Calculated properties

At the r2SCAN-D4/SMD//B3LYP-D4 with no outer waters level, the aqueous conversion of [Al(C2H4NO2)3] (octahedral, singlet, ligand bound by 3 amine N and 3 carboxyl O) to [Al(C2H4NO2)2(C2H5NO2)(OH)] (octahedral, singlet, ligand bound by 2 amine N and 3 carboxyl O, protonated at amine N) (balanced by liquid water; ligand, in any protonation state: glycinate) (remark: not checked against measurements) shows a standard Gibbs energy change at 25 °C of 17.5 kJ/mol. At the PBE0-D3(BJ)/SMD//B3LYP-D4 with no outer waters level, the aqueous conversion of [Mo(C4H3O6)(OH)(H2O)2] (octahedral, triplet, ligand bound by 1 alcohol O and 2 carboxyl O, protonated at alcohol O) to [MoO(C4H4O6)(H2O)3] (octahedral, singlet, ligand bound by 1 alcohol O and 1 carboxyl O, protonated at alcohol O and carboxyl O) (balanced by liquid water; ligand, in any protonation state: L-tartrate) (remark: not checked against measurements) shows a standard Gibbs energy change at 25 °C of 31.0 kJ/mol. At the PBE0-D3(BJ)/SMD//B3LYP-D4 with no outer waters level, the aqueous conversion of [Cu(C4H4O4)(H2O)]⁻ (distorted T-shaped, singlet, ligand bound by 2 carboxyl O) to [Cu(C4H5O4)(OH)]⁻ (linear, singlet, ligand bound by 1 carboxyl O, protonated at carboxyl O) (balanced by liquid water; ligand, in any protonation state: succinate) (remark: not checked against measurements) shows a standard Gibbs energy change at 25 °C of -2.8 kJ/mol. At the ωB97M-V/SMD//B3LYP-D4 with 12 explicit outer waters and a learned potential's vibrations level, the aqueous conversion of [Cu(C2H3O2)3]²⁻ (T-shaped, singlet, ligand bound by 3 carboxyl O) to [Cu(C2H3O2)3(H2O)]²⁻ (tetrahedral, singlet, ligand bound by 3 carboxyl O) (balanced by liquid water; ligand, in any protonation state: acetate) (remark: not checked against measurements; unsure by about 10 kJ/mol) shows a standard Gibbs energy change at 25 °C of 39.0 kJ/mol. At the PBE0-D3(BJ)/SMD//B3LYP-D4 with no outer waters level, the aqueous conversion of [Co(C4H3O6)(H2O)3] (octahedral, singlet, ligand bound by 1 alcohol O and 2 carboxyl O, protonated at alcohol O) to [Co(C4H3O6)(H2O)3] (octahedral, quintet, ligand bound by 1 alcohol OH and 2 carboxyl O, protonated at coordinated alcohol O) (ligand, in any protonation state: L-tartrate) (remark: not checked against measurements) shows a standard Gibbs energy change at 25 °C of 22.8 kJ/mol. At the LC-ωPBE-D3(BJ)/SMD//B3LYP-D4 with no outer waters level, the aqueous conversion of [La(HO2)2(OH)(H2O)3] (roughly dodecahedral, singlet, ligand bound by 2 O and 2 OH, protonated at coordinated O ×2) to [La(HO2)2(OH)(H2O)5] (capped square antiprismatic, singlet, ligand bound by 1 O and 2 OH, protonated at coordinated O ×2) (balanced by liquid water; ligand, in any protonation state: peroxide) (remark: not checked against measurements) shows a standard Gibbs energy change at 25 °C of 29.1 kJ/mol. According to LC-ωPBE-D3(BJ)/SMD//B3LYP-D4 with no outer waters, the aqueous conversion of [WO2(C6H5O)(OH)2]⁻ (trigonal bipyramidal, singlet, ligand bound by 1 phenolic O) to [WO2(C6H5O)(OH)2(H2O)]⁻ (octahedral, singlet, ligand bound by 1 phenolic O) (balanced by liquid water; ligand, in any protonation state: phenolate) (remark: not checked against measurements) has a standard Gibbs energy change at 25 °C of 13.4 kJ/mol. At the ωB97M-V/SMD//B3LYP-D4 with no outer waters level, the aqueous conversion of [Y(C2H4O7P2)(H2O)4]⁻ (capped trigonal prismatic, singlet, ligand bound by 3 phosphoryl O, protonated at alcohol O) to [Y(C2H5O7P2)(OH)(H2O)6]⁻ (dodecahedral, singlet, ligand bound by 1 phosphoryl O, protonated at alcohol O and phosphoryl O) (balanced by liquid water; ligand, in any protonation state: 1-hydroxyethane-1,1-diphosphonate) (remark: not checked against measurements) shows a standard Gibbs energy change at 25 °C of 44.4 kJ/mol.